{"formula": "amorphous In-Ga-Zn oxide (In:Ga:Zn = 3:2:1)", "case": "O atom (bonded to 4 In; 2.53 Å from the defect) at an O vacancy holding one H (charge -1; as H on metal; the missing O was bonded to 4 In; nearest metals In at 1.9 Å, In at 2.1 Å, In at 2.4 Å, In at 2.9 Å and Ga at 3.5 Å)", "xc": "r2SCAN", "remark": "not checked against measurements; a learned potential made the glass; it may ionize in a larger cell; metals trap two of the electrons, and in HSE06 such forms are almost never as stable as charge +1; without the cell's charged background, about 0.2 eV higher per unit of positive charge; with the core hole its sign may differ", "initial-state ΔBE(O 1s) vs. the O mean in the defect-free film [eV]": -0.07, "O 1s binding energy shift in the initial-state approximation, relative to the same atom without the defect [eV]": 0.35}
{"formula": "ZrN", "sg": "Fm-3m", "case": "V migration by the interstitial mechanism", "xc": "r2SCAN", "q_Bader(V) at the transition state [e]": 0.65, "magnetic moment of V at the transition state [μ_B]": 0, "V_rel (saddle point) [Å³]": 19.3, "shortest V–N separation in the transition-state geometry [Å]": 1.90, "shortest V–Zr separation in the transition-state geometry [Å]": 2.06}
{"formula": "V on W's site in amorphous Ru46W28N26", "case": "mean over sites", "xc": "RPBE on r2SCAN geometries", "remark": "not checked against measurements; a learned potential made the glass; only 2 sites gave a value", "substitutional energy with respect to bulk vanadium and bulk tungsten [eV]": -0.95}
{"formula": "corundum (alumina)", "case": "Ag dopant on an Al site, charge -1, spin 1/2, about C1 symmetry, nucleus: O with 3 Al at 1.77 to 1.89 Å and 1 Ag at 2.10 Å, 2.1 Å from the atom with the most spin", "xc": "HSE06", "site-projected net spin of p character (PAW sphere) [electrons]": 0.023}
{"formula": "4H-silicon carbide", "case": "vanadium dopant on a Si site paired with a C interstitial, 4H polytype, charge 0, spin 1/2, on the quasi-cubic site of Si, about Cs symmetry, nucleus: C with 1 C at 1.34 Å, 1 Si at 1.75 Å and 1 V at 1.87 Å, part of the defect, 1.87 Å from the atom with the most spin", "xc": "HSE06", "smallest-magnitude principal component of the carbon-13 HFC tensor [MHz]": 9.77, "principal ¹³C hyperfine coupling constant of intermediate magnitude [MHz]": -11.6, "¹³C hyperfine tensor eigenvalue with the largest absolute value [MHz]": -16.6, "core-polarization contribution to the ¹³C isotropic hyperfine coupling constant [MHz]": -6.92}
{"formula": "amorphous phase of In-Ga-Zn-O with 1:2:1 cation stoichiometry", "case": "O atom (neighbours Ga at 1.78 Å (which has 4 O), Ga at 1.80 Å (4 O); 3.77 Å from the defect) at an O vacancy (charge 0; the missing O was bonded to 1 In and 2 Ga; nearest metals Ga at 1.4 Å, Ga at 1.5 Å, In at 3.3 Å, In at 3.4 Å and Ga at 3.5 Å)", "xc": "r2SCAN ΔSCF", "remark": "not checked against measurements; a learned potential made the glass; includes a lasting rearrangement of the glass", "ΔBE(O 1s) relative to the O mean in the defect-free film [eV]": -0.52}
{"formula": "AlN(0001) with a 3:4 ratio of adsorbed F to top-layer Al", "case": "surface Al atom (bonded to F and 3 N; 1.7 Å below the adsorbate-free surface's top heavy atom) beside intact adsorbed AlMe2Cl, coverage 1.00 per nm²", "xc": "r2SCAN ΔSCF on r2SCAN+rVV10 geometries", "remark": "its lab check passed, but had no case like this; the slab has an unscreened polarization field; the slab's own field lowers the top's lines by roughly 0.55 eV against the substrate's; its calibration, in a metal, may not carry over; at best metastable, as a reacted form is lower; a bond of the surface opens", "Al 2p3/2 binding energy (referenced to the vacuum level of the adsorbate-free surface, calibrated to one measured line) [eV]": 79.81}
{"formula": "monoclinic hafnium oxide", "sg": "P2₁/c, No. 14", "case": "vanadium dopant on a Hf site, charge +2, spin 1/2, about C1 symmetry, nucleus: V with 6 O at 1.73 to 2.25 Å, part of the defect, 2.85 Å from the atom with the most spin", "xc": "DD-PBE0 on HSE06 geometries", "remark": "a lower, rearranged state exists", "net spin within the atom's Voronoi cell [electrons]": -0.019}
{"formula": "upward diffusion of subsurface oxygen at the Ni/Si-terminated (010) facet of NiSi", "case": "axes b < a < c, the most weakly bound atom of an adsorbed layer of 10.4 O atoms/nm² (6 per cell), with the others left on the surface, from its most stable site 2.15 to 4.3 Å deep to that up to 2.15 Å deep", "xc": "rev-vdW-DF2 + harmonic transition-state theory", "remark": "not checked against measurements", "log₁₀ k (T = 200 °C, k in s⁻¹)": 9.9, "log₁₀ k (T = 300 °C, k in s⁻¹)": 10.4, "log₁₀ k (T = 400 °C, k in s⁻¹)": 10.8}
{"formula": "amorphous ZrO₂ on an amorphous Al₂O₃ substrate", "case": "O atom (bonded to 1 H at 0.97 Å and 3 Zr at 2.17 to 2.66 Å; bonded to the added H; 2.0 Å into the amorphous ZrO2 from the interface) at interstitial H (charge +1; 2.4 Å into the amorphous ZrO2 from the interface) in a stack", "xc": "HSE06 ΔSCF", "remark": "atoms' shifts narrowly missed their lab check; one small model of the interface", "defect-induced shift in the O 1s binding energy of the same atom [eV]": 2.02}
{"formula": "the aqueous cleavage of the Ge-O bond of Ge(GeH3)2(OH)-OGeH3 (a cluster model of germanium's native oxide) by F⁻", "case": "3 further explicit waters, etchant at 1 mol/L, associative path", "xc": "B3LYP-D4/C-PCM", "remark": "this method missed its lab check", "ΔG at 25 °C from the lower to the upper of the two points defining the ωB97M-V barrier [kJ/mol]": 75.4}
{"formula": "amorphous phase of In-Ga-Zn-O with 5:1:3 cation stoichiometry", "case": "O atom (bonded to 1 In, 1 Ga and 2 Zn; 1.98 Å from the defect) at an O vacancy (charge +2; the missing O was bonded to 2 In and 2 Zn; nearest metals Zn at 1.8 Å, Zn at 2.0 Å, In at 2.4 Å, In at 2.4 Å and Ga at 3.1 Å)", "xc": "LAK on r2SCAN geometries", "remark": "such values missed their lab check; a learned potential made the glass; includes a lasting rearrangement of the glass", "¹⁷O NMR quadrupolar coupling parameter C_Q [MHz]": -1.84}
{"formula": "Al(N(CH3)2)3 adsorbed on Al/Sc-terminated Al3Sc(111) precovered with 2.0 (MeCp) per nm²", "case": "2.03 nm² cell", "xc": "rev-vdW-DF2", "remark": "the surface itself rearranges", "ΔWF on adsorption [eV]": -0.10, "wavenumber of the stiffest harmonic adsorbate mode [cm^-1]": 3104}
{"formula": "Cd-doped ZnO (P63mc, 1.39% of Zn sites substituted, 5.9×10²⁰ cm⁻³)", "case": "periodic array of neutral dopants, at the undoped r2SCAN lattice, no spin-orbit coupling", "xc": "TASK on r2SCAN geometries", "remark": "the same calculation in HSE06 missed its lab check", "theoretical doping-induced change in the separation of the host-like conduction and valence band edges [eV]": -0.027}
{"formula": "a single Nb adatom on bare InP(110)", "case": "including any reaction with the surface", "xc": "HSE06+D3(BJ)//r2SCAN+rVV10", "remark": "the same calculation in r2SCAN+rVV10 missed its lab check; may include a change of the surface itself; an atom lies within the surface; it reacts with the surface, and a lower structure may well be missing", "energy required to remove the adatom from the surface to vacuum as a free atom [eV]": 5.60}
{"formula": "titanium trialuminide (Al₃Ti)", "sg": "I4/mmm, No. 139", "case": "O interstitial defect paired with a vacant Ti site, D022 structure", "xc": "RPBE", "remark": "not checked against measurements", "formation energy relative to the most stable O site in the extreme Al-rich limit, where a native defect has zero formation energy [eV]": 0.00, "formation energy relative to the most stable O site in the extreme Ti-rich limit, where a native defect has zero formation energy [eV]": 1.26, "ΔE_f relative to the most stable O site (midpoint chemical potentials) [eV]": 0.36}
{"formula": "tetragonal (P42/nmc) Hf0.5Zr0.5O2 with Ge on 6.25% of the cation sites and Ti on 6.25% of the cation sites", "case": "stress-free, one quasi-random Hf14Zr14Ge2Ti2O64 cell", "xc": "HSE06 on r2SCAN+rVV10 geometries", "remark": "the same calculation in r2SCAN+rVV10 missed its lab check", "relative energy (polar Pca2_1 phase = 0) [meV per formula unit]": -3.7}
{"formula": "reaction ZrHCp2Cl* → ZrCp2Cl* + H* on Al-terminated D023-ZrAl3(110)", "xc": "RPBE//rev-vdW-DF2", "remark": "an earlier saddle may be higher", "energy barrier for the surface reaction from the adsorbed initial state [eV]": 1.02}
{"formula": "Si0.5Ge0.5(100)-(2×1), with one H on each dimer atom, then modified (added O: 0.8 per nm²)", "case": "recoil ejection of SiO from the surface, kick along the outward normal to the group SiO as a whole with ligands that it shared with its neighbours, which has 3 Si-Ge and 1 O-Si bonds to the surface and whose Si lies 2.83 Å below the highest atom, 1.22 nm² cell at 0 K", "xc": "r2SCAN+rVV10 on r2SCAN geometries", "remark": "not checked against measurements", "frozen-geometry removal energy E_rem of neutral SiO [eV]": 7.60}
{"formula": "excess oxygen atom in a-Hf₄₁Si₁₁N₄₈", "case": "mean over cells", "xc": "r2SCAN", "remark": "not checked against measurements; an unconverged hop may be higher; the glass itself settled at a saddle, which makes this unsure; a learned potential made the glass", "zero-point correction to the activation energy of permeation (from triplet O2 gas) [eV]": 0.01}
{"formula": "adsorbate-free wurtzite-type ZnO(101̄0)", "case": "surface O atom (bonded to 2 Zn, and to Si of the adsorbate; level with the adsorbate-free surface's top heavy atom) beside reacted SiH4 (split into SiH3 (on O) and H (on Zn)), coverage 0.75 per nm²", "xc": "HSE06 ΔSCF on r2SCAN+rVV10 geometries", "remark": "its lab check passed, but had no case like this; other products may be lower", "O 1s binding energy (referenced to the vacuum level of the adsorbate-free surface, calibrated to one measured line) [eV]": 536.57, "O 1s BE shift from the substrate signal [eV]": 1.20}
{"formula": "interstitial F in amorphous In-Zn oxide (In:Zn = 2:1)", "case": "mean over sites", "xc": "HISS", "remark": "a learned potential made the glass; not checked against measurements; a lower hop is often missed; one hop doesn't show how mobile it is", "minimum hopping barrier E_b of F in charge state -1 [eV]": 1.06}
{"formula": "amorphous phase of In-Ga-Zn-O with 5:1:6 cation stoichiometry", "case": "O atom (neighbours Zn at 2.00 Å (which has 5 O), In at 2.11 Å (6 O), In at 2.15 Å (5 O), In at 2.28 Å (6 O)), defect-free, quenched sample 5, 1 eV broadening, energy scale calibrated to ZnO's measured peak", "xc": "LAK with a full core hole on r2SCAN geometries", "remark": "not checked against measurements; a learned potential made the glass", "absolute height of the 1st of 3 peaks in the oxygen K-edge absorption spectrum [Mb]": 1.12, "X-ray absorption cross-section σ at the 2nd of 3 O K-edge peaks [Mb]": 0.70, "oxygen K-edge X-ray absorption cross section at peak 3 of 3 [Mb]": 0.44}
{"formula": "magnesium atom replacing ruthenium at the Σ3 [11̄0](111) symmetric tilt grain boundary in RuAl of CsCl type", "case": "one solute atom per 0.62 nm²", "xc": "PBEsol", "remark": "not checked against measurements", "energy of the solute at its most stable segregation site minus that on a substitutional site in bulk RuAl [eV]": -0.18}
{"formula": "fluorinated silicate glass (SiOF) containing 7 at.% F (Si₃₆F₈O₆₈ cell)", "case": "reaction Si-F + H2S → Si-SH + HF of one molecule with one Si-F bond, lowest found in a search over such bonds", "xc": "r2SCAN on r2SCAN+rVV10 geometries", "remark": "barely checked against measurements; the glass is a bond-switching model; probably about 0.2 eV too low, to judge by coupled cluster on molecules", "transition-state energy relative to the gas-phase molecule and pristine glass [eV]": 1.75}
{"formula": "amorphous In2O3", "case": "O atom (bonded to 4 In; 3.38 Å from the defect) at an O vacancy (charge +2; the missing O was bonded to 3 In; nearest metals In at 2.2 Å, In at 2.4 Å, In at 2.6 Å, In at 3.0 Å and In at 3.4 Å)", "xc": "LAK on r2SCAN geometries", "remark": "such values missed their lab check; a learned potential made the glass", "¹⁷O NMR quadrupolar coupling parameter C_Q [MHz]": 1.74}
{"formula": "clean (110) surface of GaAs", "case": "C atom (in C2H5; bonded to 3 H and C) of reacted GaEt3 (split into C4H10Ga (on As) and C2H5 (on Ga)), coverage 0.74 per nm²", "xc": "HSE06 ΔSCF on r2SCAN+rVV10 geometries", "remark": "its lab check passed, but had no case like this; other products may be lower", "C 1s binding energy (referenced to the vacuum level of the adsorbate-free surface, calibrated to one measured line) [eV]": 289.25}
{"formula": "extra oxygen atom in an interstitial position near the boundary between Al₂O₃ (amorphous) and In₂O₃(001) (bixbyite)", "case": "0.0 Å into the amorphous Al2O3 from interface 2, bonded to 1 Al + 1 In + 1 O at charge +2, bonded to 4 In at charge -2", "xc": "HSE06", "remark": "one site in one model", "net spin magnetic moment in charge state +1 [μ_B]": 1, "shortest bond length of the O atom, to O, charge state +1 [Å]": 1.472, "intrinsic atomic orbital charge, O atom, q = +1 [e]": -0.44, "largest Hirshfeld atomic magnetic moment, on O, in charge state +1 [μ_B]": 0.69}
{"formula": "orthorhombic antipolar Hf₀.₂₅Zr₀.₇₅O₂ (space group No. 61, Pbca) containing magnesium on 3.12% of its cation sites and charge-balancing oxygen vacancies on 1.56% of its O sites", "case": "stress-free, one quasi-random Zr24Hf7MgO63 cell", "xc": "r2SCAN+rVV10", "remark": "not checked against measurements", "short lattice constant of the pseudocubic cell [Å]": 5.021, "middle pseudocubic lattice parameter [Å]": 5.086, "maximum pseudocubic lattice parameter [Å]": 5.242}
{"formula": "reactant complex of the gas-phase protolysis Cu(dmap)2 + H2O2 → Cu(dmap)(OOH) + Hdmap", "case": "doublet; Hdmap: 1-dimethylamino-2-propanol, dmap: 1-dimethylamino-2-propoxide", "xc": "r2SCAN-D4//ωB97X-D3(BJ)", "remark": "not checked against measurements", "ΔH(298 K) relative to separated reactants [kJ/mol]": -65.8}
{"formula": "OH-bearing a-Ta₂O₅ + 6.3 HCl(ads)/nm² in a rearranged geometry", "case": "removal of one surface atom as TaCl5(g), 1.27 nm² cell", "xc": "RPBE//r2SCAN+rVV10", "remark": "not checked against measurements; a rebuilt layer, which a real surface needn't reach; an upper bound; one patch of a glass that a learned potential made; the starting surface has a lower form", "removal energy of the most easily removed site found, with surface species providing any ligands [eV]": 1.13}
{"formula": "monoclinic zirconia", "case": "N dopant on an O site paired with a Ti dopant on a Zr site, charge 0, spin 1/2, on the O site with 3 Zr at a mean 2.09 Å, about C1 symmetry, nucleus: Ti with 6 O at 1.86 to 2.35 Å and 1 N at 1.96 Å, part of the defect, 1.96 Å from the atom with the most spin", "xc": "HSE06", "remark": "not checked against measurements; this charge is never the stable one", "⁴⁷Ti quadrupolar coupling constant [MHz]": -31.0, "nuclear quadrupole coupling asymmetry η": 0.66}